Computed values

rutile germania [#136], (N_O–N_O) defect complex, charge -1, spin 1/2, about C1 symmetry, nucleus: O with 3 Ge at 1.86 to 2.00 Å, 2.68 Å from the atom with the most spin by DFT-HSE06 -> isotropic ¹⁷O hyperfine coupling a -3.23 MHz, axial ¹⁷O hyperfine coupling b (A∥ = a + 2b) -2.62 MHz, quadrupole coupling eQVzz/h of ¹⁷O 7.90 MHz, field-gradient asymmetry η 0.06, net spin on the atom (in its Voronoi cell) 0.013 electrons, net p spin on the atom (in its PAW sphere) 0.010 electrons
amorphous multicomponent oxide with In, Ga and Zn cations in a mole ratio of 1:3:6, Zn atom (bonded to 4 O; 2.60 Å from the defect) at interstitial H (charge -1; as H on metal; nearest metals Zn at 1.6 Å, Zn at 1.8 Å, Zn at 2.6 Å, Ga at 2.9 Å and Ga at 3.4 Å) by DFT-r2SCAN (remark: such values missed their lab check; a learned potential made the glass; usually not the lowest form at this charge; includes a lasting rearrangement of the glass; the sign means little, as η is near 1) -> quadrupole coupling C_Q of ⁶⁷Zn -35.1 MHz, field-gradient asymmetry η 1